DFT results

- buckled-dimer Si0.5Ge0.5(100)p(2×2) surface without adsorbates, surface Si atom (bonded to 3 Ge, and to N of the adsorbate; 0.4 Å below the adsorbate-free surface's top heavy atom) beside intact adsorbed HfCp(NMe2)3, coverage 0.82 per nm²: r2SCAN+rVV10 (remark: one random arrangement of the alloy; partly dissociated, with a bond stretched by over 18%; at best metastable, as a reacted form is lower) shortest bond length Si-Ge 2.39 Å, longest bond length Si-Ge 2.50 Å, bond length Si-N (to the adsorbate) 1.87 Å